Calculated properties

## Hf<sub>2</sub>PdCu intermetallic in P4/mmm, No. 123, (110) facet, 6.9 Å thick film
HISS results
DOS within ~0.2 eV of E<sub>F</sub>: 0.773 states/eV per atom

## TiWO<sub>3</sub> (titanium tungsten oxide) in C2/m, No. 12, (001) facet, 13.3 Å thick film
DFT-HSE06 results
DOS within ~0.2 eV of E<sub>F</sub>: 0.212 states/eV per atom

## GdRu<sub>4</sub>Sn<sub>6</sub> intermetallic in I-42m, No. 121, (100) facet, 10.2 Å thick film
HISS results
DOS within ~0.2 eV of E<sub>F</sub>: 0.306 states/eV per atom
electron spin polarization in an energy window around E<sub>F</sub>: 14.86 %
highest spin moment of any atom: 7.146 μB

## Ti<sub>5</sub>PdSb<sub>2</sub> (titanium palladium antimonide) in I4/mcm, No. 140, (101) facet, 11.5 Å thick film
DFT-PBEsol results
DOS within ~0.2 eV of E<sub>F</sub>: 1.300 states/eV per atom

## ThCr2Si2-type ErFe₂Ge₂
DFT-HSE06 results
DOS within ~0.2 eV of E<sub>F</sub>: 0.242 states/eV per atom
electron spin polarization in an energy window around E<sub>F</sub>: 9.44 %
highest spin moment of any atom: 2.975 μB

## AuIn<sub>2</sub>Sn<sub>2</sub>Sb (gold indium tin antimonide) in R-3m, No. 166, (11-20) facet, 10.7 Å thick film
r2SCAN+SOC results
remark: doubtful
DOS within ~0.2 eV of E<sub>F</sub>: 0.493 states/eV per atom

## Mg<sub>3</sub>Sc<sub>3</sub>Pd<sub>2</sub>Au intermetallic, film, in (10-10) orientation,, ≈12-Å-thick layer, indices in the ordered crystal's lattice basis
optB86b-vdW results
DOS within ~0.2 eV of E<sub>F</sub>: 0.889 states/eV per atom

## NbCoGe (niobium cobalt germanide) in Pnma, No. 62, (010) facet, 3.7 Å thick film
DFT-r2SCAN results
DOS within ~0.2 eV of E<sub>F</sub>: 0.961 states/eV per atom

## NiB<sub>4</sub> (nickel boride) in R-3m, No. 166, (11-20) facet, 7.2 Å thick film
HSE12s results
DOS within ~0.2 eV of E<sub>F</sub>: 0.116 states/eV per atom

## SrPtIn<sub>4</sub> intermetallic in Cmcm, No. 63, (110) facet, 13.2 Å thick film
r2SCAN+SOC results
DOS within ~0.2 eV of E<sub>F</sub>: 0.407 states/eV per atom

## MoCoNi<sub>2</sub>Si<sub>5</sub> (molybdenum cobalt nickel silicide) in I-4m2, No. 119, (100) facet, 5.6 Å thick film
DFT (LDA) results
DOS within ~0.2 eV of E<sub>F</sub>: 0.741 states/eV per atom

## Pd<sub>4</sub>Au<sub>3</sub> intermetallic, film, in (001) orientation,, slab thickness ca. 10 Å, Miller indices {110} in the underlying cubic lattice, Pt substitution at the outermost Pd positions
DFT-r2SCAN results
DOS within ~0.2 eV of E<sub>F</sub>: 1.086 states/eV per atom

## SrMg<sub>2</sub>Au<sub>4</sub>Al intermetallic in R-3m, No. 166, (10-10) facet, 3.9 Å thick film
DFT-r2SCAN results
DOS within ~0.2 eV of E<sub>F</sub>: 0.535 states/eV per atom

## Nb2MoCo in Fm-3m, (110) surface, 6.6 Å film
DFT-r2SCAN results
DOS within ~0.2 eV of E<sub>F</sub>: 0.900 states/eV per atom
electron spin polarization in an energy window around E<sub>F</sub>: -9.50 %
highest spin moment of any atom: 1.736 μB

## Hf<sub>2</sub>Ni<sub>2</sub>Zn<sub>3</sub> intermetallic in C2/m, No. 12, (100) facet, 4.1 Å thick film
DFT (LDA) results
DOS within ~0.2 eV of E<sub>F</sub>: 0.927 states/eV per atom

## CaCuAl, (100) film, about 14 Å thick (on the ordered crystal's own axes)
DFT-HSE06 results
DOS within ~0.2 eV of E<sub>F</sub>: 0.339 states/eV per atom

## V<sub>2</sub>WSi<sub>2</sub> (vanadium tungsten silicide) in P4/mbm, No. 127, (100) facet, 16.1 Å thick film
DFT (LDA) results
DOS within ~0.2 eV of E<sub>F</sub>: 0.797 states/eV per atom

## Ge<sub>2</sub>Te<sub>3</sub> in R-3m, No. 166, freestanding sheet, layer count 1
DFT (LDA) results
DOS within ~0.2 eV of E<sub>F</sub>: 0.573 states/eV per atom

## CaZn3Al in I4mm, (100) surface, 10.4 Å film
HSEsol results
DOS within ~0.2 eV of E<sub>F</sub>: 0.397 states/eV per atom

## TaIrRh intermetallic in P6<sub>3</sub>/mmc, No. 194, (10-10) facet, 7.6 Å thick film
rMS-RPBEl results
DOS within ~0.2 eV of E<sub>F</sub>: 0.677 states/eV per atom

## HfIrCuAl intermetallic in F-43m, No. 216, (110) facet, 4.4 Å thick film
DFT-HSE06 results
DOS within ~0.2 eV of E<sub>F</sub>: 0.778 states/eV per atom

## CrIr<sub>2</sub> intermetallic, film, in (001) orientation,, ~8 Å thick ({0001} of the parent hexagonal lattice), outermost Ir replaced by Pd
DFT-PBEsol results
DOS within ~0.2 eV of E<sub>F</sub>: 1.025 states/eV per atom
electron spin polarization in an energy window around E<sub>F</sub>: 0.93 %
highest spin moment of any atom: 2.163 μB

## ThSi2-type YSi<sub>2</sub>, (110) facet, 8.3 Å thick film
HISS results
DOS within ~0.2 eV of E<sub>F</sub>: 0.354 states/eV per atom

## SrIr<sub>2</sub>Si<sub>2</sub> (strontium iridium silicide) in I4/mmm, No. 139, (100) facet, 12.3 Å thick film
TASK results
DOS within ~0.2 eV of E<sub>F</sub>: 0.417 states/eV per atom

## Ta2Nb3Ru in Cmmm, (010) surface, 13.6 Å film
BEEF-vdW results
DOS within ~0.2 eV of E<sub>F</sub>: 0.875 states/eV per atom

## Zr<sub>3</sub>S (zirconium sulfide) in I-4, No. 82, (110) facet, 15.2 Å thick film
DFT-HSE06 results
DOS within ~0.2 eV of E<sub>F</sub>: 0.619 states/eV per atom

## MnFe5Ni4 in P4mm
DFT-PBEsol results
DOS within ~0.2 eV of E<sub>F</sub>: 0.914 states/eV per atom
electron spin polarization in an energy window around E<sub>F</sub>: 14.75 %
isotropic shear modulus μ (Hill approximation): 86.10 GPa
Young's modulus E in the Hill approximation: 226.5 GPa
C<sub>11</sub>: 406.0 GPa
C<sub>12</sub>: 40.82 GPa

## SrMg<sub>2</sub>Rh<sub>2</sub> intermetallic in P4/mbm, No. 127
WC results
DOS within ~0.2 eV of E<sub>F</sub>: 0.347 states/eV per atom

## Ba<sub>2</sub>Ag intermetallic, film, in (100) orientation,, thickness of about 12 Å, with substitution of the outermost Ag by Zn
DFT-PBEsol results
DOS within ~0.2 eV of E<sub>F</sub>: 1.147 states/eV per atom

## ScPdSi, (11-20) film, about 11 Å thick (on the ordered crystal's own axes)
DFT-PBEsol results
DOS within ~0.2 eV of E<sub>F</sub>: 0.536 states/eV per atom

## LaPd2Sn2 in C2/m, (110) surface, 13.0 Å film
DFT-PBEsol results
DOS within ~0.2 eV of E<sub>F</sub>: 0.513 states/eV per atom

## Sc<sub>3</sub>RhAl<sub>3</sub>Sn<sub>2</sub> intermetallic, film, in (10-10) orientation,, ≈12-Å-thick layer, indices in the ordered crystal's lattice basis
DFT-PBEsol results
DOS within ~0.2 eV of E<sub>F</sub>: 0.548 states/eV per atom